DFT results

| formula | symmetry | method | remark | lowest optical phonon frequency at Γ (imaginary shown as negative) [cm^-1] |
|---|---|---|---|---|
| Fe2MnB2 | P4/mbm | SevenNet-0 (machine-learned potential) | doubtful: it relaxed to a cell whose proportions differ from the given one's by over 8% | 127.9 |